Relaxed structures from a DFT study of Al on Sc's site next to a vacancy of O in Sc2O3 (Ia-3)

They can include metastable forms and reference structures, such as a clean host or a free molecule. Learned potentials proposed many of the starting structures, and made any amorphous part.

A periodic cell (AlO95Sc63, charge +2), relaxed in HSE06:
159
Lattice="0 9.8249 9.8249 -9.8249 -9.8249 0 0 -9.8249 9.8249" pbc="T T T"
O -1.633 -1.114 1.051
O -3.855 -3.407 1.174
O -6.089 -5.984 1.518
Sc -0.387 -0.015 2.412
Sc -7.363 -7.372 2.474
Sc -4.574 -4.915 2.456
Sc -2.48 -2.454 2.457
O -8.679 -8.759 3.364
O -6.091 -3.846 3.405
O -3.762 -1.078 3.409
O -5.991 -8.313 3.739
O -3.845 -6.428 3.745
O -1.064 -1.507 3.718
O -3.404 -3.746 3.843
O -1.526 1.166 3.757
O -8.319 -6.079 3.851
Sc -0.004 2.45 4.544
Sc -4.916 -2.46 4.568
Sc -7.376 -9.482 4.911
Sc -2.442 -5.241 4.865
Sc -7.369 -4.57 4.917
Sc -2.462 -0.35 4.901
Sc -4.944 -7.369 5.24
Sc -9.819 -12.273 5.254
O -8.302 -10.991 5.983
O -3.389 -8.605 6.023
O -6.428 -6.085 5.98
O -1.503 -3.753 5.974
O -3.392 1.171 5.969
O -8.754 -8.314 6.065
O -1.086 -6.454 6.093
O -5.978 -3.407 6.088
O -3.841 -1.516 6.079
O -1.069 3.414 6.063
O -8.65 -13.662 6.429
O -6.052 -8.763 6.437
O -3.765 -5.935 6.408
O -8.657 -3.847 6.431
O -1.166 -1.07 6.413
Sc -2.579 -7.199 7.315
Sc -7.354 -12.265 7.37
Sc -9.475 -9.828 7.368
Sc -4.504 -9.805 7.414
Sc -7.367 -7.387 7.363
Sc -5.279 -4.901 7.377
Sc -0.333 -4.897 7.36
Sc -7.339 -2.504 7.388
Sc -2.454 -2.457 7.36
Sc -4.56 0.001 7.369
Sc -2.451 2.458 7.369
Sc -0.346 4.91 7.373
O -8.642 -15.777 8.34
O -6.043 -10.875 8.325
O -8.637 -5.984 8.308
O -3.74 -3.856 8.313
O -6.09 -1.064 8.312
O -1.165 1.071 8.304
O -5.912 -6.49 8.643
O -8.735 -1.552 8.645
O -8.748 -11.345 8.66
O -1.492 -6.138 8.742
O -1.067 -3.421 8.661
O -3.841 1.518 8.653
O -1.064 6.432 8.667
O -6.414 -13.558 8.768
O -8.308 -8.663 8.752
O -3.503 -8.386 8.769
O -6.413 -3.769 8.765
O -3.396 -1.171 8.755
O -1.51 3.752 8.752
O -3.346 -10.904 8.896
Sc -4.907 -12.263 9.5
Sc -9.823 -7.372 9.471
Sc -4.902 -2.449 9.478
Sc -9.778 -17.078 9.578
Sc -7.337 -15.051 9.833
Sc -7.372 -10.175 9.828
Sc -7.365 -5.28 9.835
Sc -2.456 -4.555 9.833
Sc -7.392 -0.36 9.834
Sc -2.456 0.353 9.822
Sc -2.46 5.265 9.831
Al -2.657 -9.58 10.066
Sc -4.89 -7.381 10.178
Sc -0.001 -2.451 10.18
Sc -4.915 2.453 10.169
Sc -0.018 7.364 10.177
O -1.233 -8.44 10.688
O -8.316 -13.572 10.91
O -6.411 -8.659 10.889
O -3.395 -6.089 10.886
O -8.312 -3.753 10.88
O -1.522 -1.165 10.911
O -6.465 1.171 10.866
O -3.404 3.746 10.888
O -8.782 -16.247 11.032
O -5.997 -11.349 11.006
O -8.747 -6.431 10.99
O -3.837 -3.393 10.994
O -6.003 -1.51 10.983
O -1.072 1.517 10.99
O -8.667 -10.893 11.347
O -3.751 -8.852 11.333
O -6.057 -5.998 11.328
O -8.698 -1.082 11.32
O -3.761 1.066 11.336
O -1.169 6.005 11.342
O -1.173 -3.837 11.35
Sc -9.485 -14.711 12.309
Sc -7.377 -12.279 12.287
Sc -5.29 -9.849 12.297
Sc -7.366 -7.365 12.274
Sc -2.477 -7.361 12.261
Sc -9.469 -4.909 12.276
Sc -4.562 -4.903 12.284
Sc -7.373 -2.463 12.282
Sc -2.46 -2.444 12.297
Sc -5.271 -0.008 12.273
Sc -0.357 0.005 12.283
Sc -2.465 2.455 12.27
O -8.657 -8.749 13.218
O -1.178 -6 13.19
O -6.073 -3.837 13.221
O -1.164 3.849 13.216
O -3.751 -1.05 13.251
O -8.775 -13.216 13.589
O -5.977 -8.307 13.575
O -3.834 -6.441 13.556
O -8.753 -3.396 13.566
O -1.082 -1.499 13.622
O -6.44 -10.992 13.679
O -8.306 -6.076 13.667
O -3.4 -3.74 13.678
O -6.432 -1.168 13.663
O -1.524 1.176 13.67
Sc -4.91 -2.444 14.405
Sc 0 2.456 14.375
Sc -7.343 -9.449 14.711
Sc -2.458 -5.255 14.74
Sc -7.367 -4.554 14.735
Sc -2.459 -0.316 14.752
Sc -4.908 -7.363 15.098
Sc -0.001 -2.478 15.084
O -8.273 -11.016 15.79
O -6.442 -6.074 15.822
O -1.521 -3.697 15.825
O -8.754 -8.321 15.899
O -5.97 -3.39 15.909
O -3.823 -1.477 15.961
O -3.747 -5.968 16.248
O -6.091 -8.741 16.272
O -1.16 -0.93 16.369
Sc -9.314 -9.936 17.094
Sc -7.377 -7.337 17.188
Sc -5.255 -4.896 17.197
Sc -2.436 -2.423 17.252
O -3.737 -3.794 18.137
O -5.989 -6.428 18.483
O -8.539 -8.671 18.579

A periodic cell (AlO95Sc63, charge +1, net moment 1 μB), relaxed in HSE06:
159
Lattice="0 9.8249 9.8249 -9.8249 -9.8249 0 0 -9.8249 9.8249" pbc="T T T"
O -1.508 -1.105 1.084
O -3.841 -3.394 1.167
O -6.101 -5.988 1.521
Sc -7.386 -7.382 2.452
Sc -4.567 -4.918 2.457
Sc -2.466 -2.467 2.455
Sc -0.34 -0.065 2.496
O -8.699 -8.769 3.401
O -6.087 -3.848 3.394
O -3.746 -1.078 3.385
O -1.637 1.23 3.62
O -6.007 -8.303 3.747
O -3.848 -6.431 3.749
O -8.369 -6.086 3.835
O -3.396 -3.75 3.838
O -1.07 -1.5 3.758
Sc -0.045 2.448 4.505
Sc -4.92 -2.463 4.557
Sc -7.381 -9.471 4.921
Sc -2.459 -5.271 4.912
Sc -7.385 -4.567 4.906
Sc -2.481 -0.335 4.889
Sc -9.823 -12.28 5.276
Sc -4.92 -7.369 5.265
O -8.311 -10.992 5.987
O -3.397 -8.659 5.999
O -6.435 -6.08 5.974
O -1.52 -3.747 5.983
O -3.375 1.17 5.972
O -1.073 3.398 6.042
O -8.778 -8.305 6.065
O -1.076 -6.439 6.086
O -5.985 -3.398 6.072
O -3.839 -1.507 6.062
O -8.666 -13.668 6.433
O -6.086 -8.758 6.429
O -3.747 -5.992 6.436
O -8.66 -3.84 6.425
O -1.173 -1.054 6.415
Sc -7.375 -12.279 7.375
Sc -9.476 -9.819 7.369
Sc -4.575 -9.827 7.367
Sc -7.374 -7.365 7.366
Sc -2.466 -7.366 7.376
Sc -5.264 -4.912 7.368
Sc -0.365 -4.9 7.36
Sc -7.363 -2.457 7.364
Sc -2.457 -2.454 7.37
Sc -4.554 -0.006 7.371
Sc -2.452 2.459 7.371
Sc -0.348 4.914 7.362
O -8.655 -15.806 8.296
O -6.08 -10.9 8.313
O -8.654 -5.977 8.306
O -3.74 -3.855 8.319
O -6.072 -1.07 8.307
O -1.164 1.077 8.31
O -1.164 -8.757 8.418
O -8.754 -11.334 8.665
O -3.853 -8.317 8.685
O -5.962 -6.427 8.667
O -1.07 -3.399 8.666
O -8.751 -1.512 8.659
O -3.843 1.52 8.654
O -1.513 3.752 8.745
O -1.069 6.434 8.656
O -6.434 -13.577 8.764
O -3.403 -10.989 8.771
O -8.301 -8.653 8.762
O -1.512 -6.082 8.759
O -6.427 -3.745 8.751
O -3.393 -1.168 8.753
Sc -9.77 -17.153 9.404
Sc -4.924 -12.29 9.478
Sc -9.82 -7.366 9.473
Sc -4.909 -2.464 9.472
Sc -7.364 -15.087 9.827
Sc -7.355 -10.168 9.829
Sc -2.513 -9.495 9.817
Sc -7.356 -5.266 9.82
Sc -7.363 -0.355 9.825
Sc -2.457 0.357 9.826
Sc -2.456 5.266 9.821
Sc -2.438 -4.574 9.853
Sc -9.824 -12.272 10.179
Sc -4.869 -7.338 10.211
Sc -9.816 -2.454 10.172
Sc -4.916 2.453 10.177
O -8.321 -13.59 10.898
O -6.351 -8.653 10.892
O -8.307 -3.749 10.889
O -1.52 -1.159 10.899
O -6.439 1.164 10.898
O -3.405 3.749 10.892
O -8.804 -16.292 10.981
O -5.968 -11.33 10.998
O -8.735 -6.432 10.99
O -3.272 -6.12 11.028
O -3.847 -3.422 10.995
O -5.976 -1.518 10.991
O -1.07 1.524 10.991
O -8.652 -10.891 11.342
O -6.041 -5.972 11.34
O -1.17 -3.822 11.349
O -8.655 -1.081 11.345
O -3.752 1.07 11.341
O -1.164 6.001 11.338
O -3.599 -8.632 11.444
Sc -9.515 -14.752 12.267
Sc -7.373 -12.283 12.28
Sc -5.236 -9.809 12.299
Sc -7.356 -7.363 12.281
Sc -9.468 -4.911 12.279
Sc -4.54 -4.903 12.298
Sc -7.359 -2.465 12.281
Sc -2.459 -2.444 12.286
Sc -5.271 0 12.285
Sc -0.353 0.006 12.281
Sc -2.458 2.457 12.28
Al -2.61 -7.289 12.421
O -1.263 -6.068 13.117
O -8.652 -8.749 13.213
O -6.074 -3.848 13.229
O -3.752 -1.07 13.228
O -1.165 3.848 13.221
O -8.774 -13.23 13.565
O -5.977 -8.31 13.574
O -3.812 -6.502 13.565
O -8.759 -3.392 13.572
O -1.075 -1.511 13.577
O -6.421 -10.983 13.66
O -8.301 -6.076 13.662
O -3.4 -3.759 13.678
O -6.435 -1.165 13.671
O -1.517 1.169 13.67
Sc -9.823 -7.367 14.382
Sc -4.92 -2.453 14.394
Sc -7.372 -9.474 14.731
Sc -2.454 -5.274 14.738
Sc -7.372 -4.558 14.739
Sc -2.458 -0.348 14.741
Sc -4.911 -7.38 15.097
Sc 0.001 -2.452 15.087
O -8.312 -10.987 15.808
O -6.422 -6.08 15.799
O -1.517 -3.747 15.8
O -8.76 -8.309 15.904
O -5.987 -3.395 15.91
O -3.848 -1.514 15.912
O -6.069 -8.76 16.248
O -3.746 -5.977 16.239
O -1.171 -1.056 16.268
Sc -9.471 -9.831 17.201
Sc -7.349 -7.375 17.176
Sc -5.264 -4.911 17.191
Sc -2.457 -2.461 17.189
O -3.748 -3.842 18.134
O -5.982 -6.427 18.482
O -8.292 -8.653 18.563

A periodic cell (AlO95Sc63), relaxed in HSE06:
159
Lattice="0 9.8249 9.8249 -9.8249 -9.8249 0 0 -9.8249 9.8249" pbc="T T T"
O -1.526 -1.139 1.08
O -3.843 -3.4 1.166
O -6.086 -5.988 1.519
Sc -7.387 -7.378 2.449
Sc -4.563 -4.916 2.457
Sc -2.455 -2.456 2.46
Sc -0.359 0.009 2.452
O -8.686 -8.763 3.404
O -6.085 -3.846 3.394
O -3.752 -1.078 3.389
O -5.998 -8.307 3.749
O -3.846 -6.435 3.749
O -1.618 1.22 3.703
O -8.348 -6.083 3.839
O -3.4 -3.753 3.844
O -1.085 -1.507 3.756
Sc -0.038 2.444 4.512
Sc -4.917 -2.46 4.559
Sc -7.378 -9.47 4.919
Sc -2.458 -5.269 4.916
Sc -7.381 -4.565 4.907
Sc -2.467 -0.337 4.885
Sc -4.916 -7.372 5.269
Sc -0.005 -2.45 5.266
O -8.31 -10.99 5.985
O -3.394 -8.661 5.997
O -6.433 -6.08 5.978
O -1.518 -3.747 5.983
O -3.384 1.165 5.984
O -8.769 -8.306 6.071
O -1.073 -6.435 6.081
O -5.986 -3.398 6.075
O -3.842 -1.512 6.07
O -1.068 3.392 6.051
O -8.662 -13.665 6.428
O -6.08 -8.757 6.434
O -3.748 -5.988 6.433
O -8.659 -3.842 6.427
O -1.17 -1.057 6.422
Sc -7.371 -12.281 7.372
Sc -9.473 -9.821 7.367
Sc -4.556 -9.826 7.383
Sc -7.369 -7.368 7.369
Sc -2.455 -7.37 7.382
Sc -5.264 -4.913 7.37
Sc -0.354 -4.911 7.37
Sc -7.367 -2.453 7.368
Sc -2.456 -2.456 7.369
Sc -4.558 -0.004 7.368
Sc -2.455 2.456 7.366
Sc -0.353 4.915 7.36
O -8.653 -15.802 8.301
O -6.078 -10.895 8.312
O -8.656 -5.979 8.307
O -3.742 -3.853 8.317
O -6.077 -1.07 8.311
O -1.165 1.074 8.309
O -1.165 -8.75 8.364
O -8.752 -11.336 8.663
O -3.847 -8.305 8.689
O -5.968 -6.426 8.669
O -1.067 -3.397 8.665
O -8.757 -1.515 8.66
O -3.841 1.519 8.658
O -1.516 3.749 8.746
O -1.067 6.43 8.658
O -6.426 -13.573 8.756
O -3.395 -10.989 8.765
O -8.304 -8.655 8.761
O -1.513 -6.077 8.753
O -6.428 -3.745 8.754
O -3.395 -1.168 8.756
Sc -9.82 -17.193 9.477
Sc -4.91 -12.283 9.474
Sc -9.822 -7.366 9.47
Sc -4.911 -2.462 9.475
Sc -7.369 -15.089 9.82
Sc -7.356 -10.172 9.828
Sc -7.358 -5.267 9.823
Sc -2.441 -4.579 9.848
Sc -7.379 -0.35 9.83
Sc -2.458 0.356 9.825
Sc -2.455 5.267 9.824
Sc -2.473 -9.445 9.871
Sc -9.822 -12.276 10.178
Sc -4.871 -7.346 10.215
Sc -4.916 2.455 10.179
Sc -0.001 7.379 10.181
O -8.314 -13.575 10.892
O -6.38 -8.654 10.893
O -8.308 -3.75 10.892
O -1.52 -1.161 10.898
O -6.433 1.163 10.898
O -3.397 3.746 10.893
O -8.764 -16.257 10.982
O -5.969 -11.331 10.996
O -8.742 -6.432 10.989
O -3.301 -6.112 10.994
O -3.846 -3.42 10.996
O -5.979 -1.518 10.993
O -1.069 1.521 10.99
O -8.655 -10.889 11.342
O -6.052 -5.976 11.346
O -1.166 -3.827 11.347
O -8.66 -1.08 11.347
O -3.75 1.068 11.343
O -1.164 5.99 11.341
O -3.657 -8.653 11.447
Sc -9.501 -14.757 12.266
Sc -7.37 -12.282 12.28
Sc -5.242 -9.806 12.295
Sc -7.362 -7.367 12.28
Al -2.507 -7.334 12.332
Sc -9.469 -4.911 12.279
Sc -4.526 -4.931 12.296
Sc -7.366 -2.462 12.281
Sc -2.458 -2.454 12.283
Sc -5.271 -0.002 12.285
Sc -0.355 0.002 12.282
Sc -2.458 2.456 12.282
O -1.228 -6.054 13.131
O -8.658 -8.752 13.215
O -6.071 -3.854 13.227
O -3.75 -1.076 13.224
O -1.166 3.845 13.22
O -3.763 -6.532 13.531
O -8.767 -13.227 13.567
O -5.986 -8.306 13.572
O -8.759 -3.396 13.571
O -1.074 -1.515 13.574
O -6.426 -10.984 13.665
O -8.306 -6.078 13.664
O -3.396 -3.77 13.673
O -6.431 -1.168 13.672
O -1.519 1.166 13.67
Sc -4.916 -2.462 14.388
Sc -0.001 2.457 14.383
Sc -7.371 -9.472 14.737
Sc -2.443 -5.293 14.717
Sc -7.369 -4.559 14.738
Sc -2.459 -0.353 14.743
Sc -4.896 -7.382 15.077
Sc -0.001 -2.456 15.089
O -8.311 -10.987 15.809
O -6.417 -6.08 15.793
O -1.514 -3.753 15.798
O -8.758 -8.307 15.901
O -5.984 -3.395 15.906
O -3.845 -1.517 15.907
O -6.07 -8.757 16.246
O -3.744 -5.981 16.227
O -1.168 -1.062 16.259
Sc -9.475 -9.82 17.204
Sc -7.364 -7.367 17.187
Sc -5.262 -4.914 17.187
Sc -2.456 -2.454 17.197
O -3.744 -3.848 18.131
O -5.977 -6.428 18.48
O -8.298 -8.654 18.568

A periodic cell (AlO95Sc63, charge +2), relaxed in DD-r2SCAN (23.5% exact exchange):
159
Lattice="0 9.7988 9.7988 -9.7988 -9.7988 0 0 -9.7988 9.7988" pbc="T T T"
O -1.629 -1.112 1.044
O -3.845 -3.398 1.171
O -6.073 -5.969 1.515
Sc -4.563 -4.903 2.449
Sc -0.384 -0.015 2.403
Sc -7.343 -7.353 2.467
Sc -2.473 -2.45 2.45
O -8.656 -8.738 3.354
O -6.075 -3.837 3.394
O -3.751 -1.075 3.398
O -5.974 -8.292 3.728
O -3.835 -6.413 3.734
O -1.06 -1.504 3.706
O -1.523 1.162 3.746
O -8.297 -6.064 3.842
O -3.395 -3.737 3.832
Sc -0.005 2.441 4.534
Sc -4.903 -2.454 4.557
Sc -7.356 -9.46 4.897
Sc -2.435 -5.227 4.853
Sc -7.351 -4.56 4.904
Sc -2.455 -0.348 4.887
Sc -9.793 -12.242 5.237
Sc -4.929 -7.35 5.223
O -8.28 -10.963 5.966
O -3.38 -8.584 6.007
O -8.731 -8.293 6.048
O -6.411 -6.07 5.963
O -1.499 -3.744 5.956
O -3.383 1.167 5.951
O -1.065 3.403 6.046
O -1.082 -6.438 6.076
O -5.962 -3.398 6.071
O -3.831 -1.514 6.062
O -8.626 -13.628 6.411
O -6.036 -8.742 6.42
O -3.754 -5.921 6.39
O -8.635 -3.838 6.414
O -1.163 -1.067 6.395
Sc -7.335 -12.234 7.35
Sc -9.451 -9.803 7.347
Sc -7.348 -7.369 7.342
Sc -2.569 -7.184 7.297
Sc -0.33 -4.885 7.339
Sc -2.447 -2.451 7.34
Sc -4.55 0 7.348
Sc -2.445 2.45 7.348
Sc -4.495 -9.779 7.395
Sc -5.263 -4.89 7.356
Sc -7.321 -2.497 7.367
Sc -0.344 4.896 7.353
O -8.62 -15.737 8.318
O -6.028 -10.846 8.302
O -8.613 -5.968 8.284
O -3.73 -3.848 8.289
O -6.076 -1.061 8.288
O -1.163 1.066 8.281
O -8.726 -11.317 8.636
O -5.895 -6.475 8.618
O -1.064 -3.412 8.637
O -8.714 -1.548 8.621
O -3.832 1.514 8.629
O -1.061 6.414 8.643
O -6.398 -13.523 8.745
O -8.285 -8.641 8.729
O -3.493 -8.367 8.748
O -1.489 -6.122 8.719
O -6.396 -3.76 8.741
O -3.386 -1.169 8.731
O -1.507 3.74 8.729
O -3.336 -10.876 8.873
Sc -9.797 -7.354 9.447
Sc -4.895 -12.232 9.476
Sc -4.89 -2.445 9.454
Sc -9.755 -17.034 9.554
Sc -7.318 -15.011 9.808
Sc -7.353 -10.148 9.802
Sc -7.344 -5.266 9.807
Sc -2.45 -4.546 9.806
Sc -7.372 -0.357 9.807
Sc -2.45 0.349 9.795
Sc -2.454 5.247 9.804
Al -2.65 -9.561 10.038
Sc -4.874 -7.366 10.147
Sc -4.902 2.446 10.14
Sc -0.019 7.344 10.147
Sc -0.002 -2.446 10.151
O -1.231 -8.42 10.658
O -8.289 -3.743 10.849
O -6.448 1.168 10.836
O -8.294 -13.537 10.881
O -6.393 -8.638 10.858
O -3.385 -6.075 10.854
O -1.518 -1.164 10.88
O -3.395 3.734 10.858
O -8.759 -16.205 11.004
O -5.98 -11.321 10.977
O -8.724 -6.416 10.96
O -3.828 -3.386 10.964
O -5.986 -1.508 10.952
O -1.068 1.512 10.961
O -8.644 -10.864 11.317
O -3.738 -8.833 11.299
O -6.04 -5.984 11.297
O -1.17 -3.83 11.32
O -8.673 -1.079 11.29
O -3.75 1.061 11.306
O -1.166 5.987 11.312
Sc -7.346 -7.347 12.24
Sc -2.47 -7.345 12.225
Sc -9.445 -4.897 12.242
Sc -7.353 -2.457 12.248
Sc -5.255 -0.009 12.24
Sc -2.458 2.447 12.236
Sc -9.462 -14.673 12.276
Sc -7.358 -12.248 12.255
Sc -5.274 -9.824 12.264
Sc -4.552 -4.893 12.25
Sc -2.454 -2.439 12.263
Sc -0.354 0.004 12.25
O -8.634 -8.729 13.183
O -1.175 -5.985 13.153
O -6.057 -3.829 13.184
O -3.741 -1.048 13.214
O -1.16 3.837 13.18
O -5.96 -8.286 13.538
O -3.825 -6.426 13.518
O -8.731 -3.388 13.529
O -8.752 -13.18 13.553
O -6.423 -10.965 13.643
O -8.282 -6.062 13.63
O -3.39 -3.731 13.641
O -1.079 -1.496 13.584
O -6.416 -1.167 13.626
O -1.521 1.172 13.634
Sc 0 2.449 14.337
Sc -4.897 -2.439 14.368
Sc -7.324 -9.428 14.672
Sc -2.451 -5.241 14.699
Sc -7.347 -4.545 14.695
Sc -2.454 -0.314 14.711
Sc -0.002 -2.471 15.043
Sc -4.896 -7.344 15.054
O -8.252 -10.987 15.748
O -6.425 -6.06 15.779
O -1.519 -3.689 15.782
O -8.733 -8.299 15.858
O -5.953 -3.382 15.866
O -3.815 -1.475 15.918
O -6.075 -8.72 16.229
O -3.736 -5.953 16.205
O -1.16 -0.929 16.324
Sc -9.293 -9.908 17.051
Sc -7.358 -7.319 17.144
Sc -5.239 -4.884 17.151
Sc -2.431 -2.417 17.205
O -3.728 -3.787 18.088
O -5.973 -6.412 18.434
O -8.512 -8.648 18.531

A periodic cell (AlO95Sc63), relaxed in DD-r2SCAN (23.5% exact exchange):
159
Lattice="0 9.7988 9.7988 -9.7988 -9.7988 0 0 -9.7988 9.7988" pbc="T T T"
O -1.524 -1.142 1.076
O -3.833 -3.391 1.164
O -6.071 -5.972 1.517
Sc -7.368 -7.357 2.444
Sc -0.358 0.012 2.439
Sc -4.553 -4.903 2.451
Sc -2.448 -2.451 2.454
O -8.663 -8.74 3.396
O -6.07 -3.837 3.385
O -3.741 -1.075 3.379
O -5.982 -8.284 3.739
O -3.836 -6.418 3.739
O -1.081 -1.501 3.746
O -1.621 1.221 3.687
O -8.329 -6.067 3.831
O -3.391 -3.743 3.835
Sc -4.903 -2.453 4.548
Sc -0.041 2.436 4.502
Sc -7.359 -9.447 4.906
Sc -2.452 -5.253 4.903
Sc -7.362 -4.555 4.894
Sc -2.46 -0.332 4.87
Sc -0.005 -2.443 5.249
Sc -4.903 -7.353 5.253
O -8.288 -10.961 5.969
O -3.386 -8.638 5.981
O -6.417 -6.064 5.961
O -1.515 -3.736 5.967
O -3.375 1.163 5.967
O -1.066 3.383 6.035
O -8.749 -8.283 6.055
O -1.069 -6.417 6.065
O -5.969 -3.388 6.059
O -3.832 -1.508 6.053
O -8.639 -13.629 6.412
O -6.065 -8.735 6.417
O -3.738 -5.971 6.416
O -8.636 -3.832 6.411
O -1.168 -1.053 6.405
Sc -9.45 -9.795 7.348
Sc -7.35 -7.348 7.349
Sc -5.248 -4.9 7.35
Sc -7.348 -2.447 7.348
Sc -2.449 -2.45 7.349
Sc -4.548 -0.004 7.349
Sc -2.449 2.45 7.347
Sc -0.35 4.901 7.341
Sc -7.352 -12.248 7.353
Sc -4.546 -9.799 7.365
Sc -2.448 -7.351 7.362
Sc -0.351 -4.899 7.351
O -8.629 -15.759 8.279
O -6.062 -10.865 8.29
O -1.164 -8.728 8.336
O -8.633 -5.962 8.285
O -3.732 -3.844 8.296
O -6.061 -1.066 8.288
O -1.162 1.071 8.287
O -8.73 -11.306 8.64
O -5.951 -6.409 8.646
O -1.064 -3.388 8.642
O -8.734 -1.512 8.636
O -3.832 1.516 8.635
O -1.064 6.413 8.634
O -6.41 -13.536 8.734
O -3.385 -10.96 8.743
O -8.281 -8.631 8.739
O -3.836 -8.283 8.667
O -1.511 -6.062 8.732
O -6.412 -3.735 8.732
O -3.385 -1.165 8.734
O -1.512 3.739 8.723
Sc -9.796 -7.346 9.448
Sc -9.796 -17.152 9.456
Sc -4.897 -12.25 9.452
Sc -4.898 -2.456 9.452
Sc -7.351 -15.047 9.795
Sc -7.336 -10.142 9.803
Sc -2.464 -9.422 9.845
Sc -7.339 -5.251 9.797
Sc -2.435 -4.569 9.822
Sc -7.359 -0.348 9.804
Sc -2.451 0.353 9.799
Sc -2.449 5.25 9.798
Sc -9.797 -12.243 10.15
Sc -4.856 -7.325 10.187
Sc -4.904 2.448 10.151
Sc -0.001 7.358 10.152
O -8.292 -13.538 10.863
O -6.361 -8.63 10.863
O -8.285 -3.74 10.862
O -1.517 -1.158 10.869
O -6.418 1.161 10.869
O -3.388 3.735 10.863
O -8.741 -16.213 10.954
O -5.952 -11.301 10.968
O -8.719 -6.416 10.96
O -3.287 -6.097 10.972
O -3.837 -3.412 10.967
O -5.962 -1.514 10.964
O -1.066 1.518 10.962
O -8.632 -10.859 11.313
O -6.035 -5.959 11.317
O -1.164 -3.817 11.318
O -8.637 -1.077 11.317
O -3.74 1.064 11.314
O -1.161 5.971 11.311
O -3.643 -8.625 11.422
Sc -9.48 -14.717 12.234
Sc -7.351 -12.249 12.247
Sc -7.342 -7.347 12.247
Sc -9.446 -4.898 12.246
Sc -7.347 -2.455 12.248
Sc -0.352 0.002 12.249
Sc -2.452 2.45 12.249
Sc -5.224 -9.779 12.262
Al -2.51 -7.312 12.308
Sc -4.518 -4.917 12.266
Sc -2.453 -2.447 12.25
Sc -5.256 -0.001 12.253
O -1.23 -6.04 13.093
O -8.634 -8.729 13.179
O -6.055 -3.844 13.192
O -3.741 -1.072 13.189
O -1.163 3.835 13.184
O -8.745 -13.192 13.53
O -5.969 -8.283 13.536
O -3.755 -6.514 13.497
O -8.737 -3.386 13.535
O -1.071 -1.512 13.537
O -6.408 -10.954 13.629
O -8.283 -6.062 13.628
O -3.387 -3.758 13.639
O -6.416 -1.165 13.637
O -1.516 1.163 13.634
Sc 0 2.451 14.346
Sc -4.904 -2.454 14.352
Sc -7.351 -9.449 14.698
Sc -2.437 -5.275 14.679
Sc -7.351 -4.549 14.699
Sc -2.453 -0.35 14.704
Sc -4.884 -7.361 15.037
Sc -0.001 -2.449 15.047
O -8.288 -10.959 15.765
O -6.402 -6.064 15.751
O -1.511 -3.742 15.755
O -8.736 -8.285 15.859
O -5.968 -3.385 15.865
O -3.836 -1.513 15.866
O -6.054 -8.735 16.204
O -3.734 -5.963 16.185
O -1.166 -1.06 16.216
Sc -7.346 -7.347 17.142
Sc -5.246 -4.9 17.142
Sc -9.452 -9.794 17.157
Sc -2.45 -2.447 17.152
O -3.734 -3.838 18.083
O -5.961 -6.412 18.431
O -8.276 -8.632 18.519
